| Crystal | Space group | Case | Theory | Result |
|---|---|---|---|---|
| tetragonal GaZn3Pt4 | I4/mmm, tetragonal | - | BEEF-vdW | theoretical band gap 0.00 eV |
| orthorhombic Sn2Zn3O7 | Cmc2_1, orthorhombic | - | DFT (r2SCAN) | lattice constant a 18.79 Å; lattice constant b 5.326 Å; lattice constant c 5.311 Å |
| tetragonal Al2CoRu2 | I4/mmm, tetragonal | - | DFT (PBEsol) | lowest optical phonon at the zone centre (negative if imaginary) 153.1 cm⁻¹ |
| tetragonal AgAuZrHf(110) slab | P4mm, tetragonal | 4.9-Å-thick slab | DFT (r2SCAN) | surface energy 1.59 J/m² |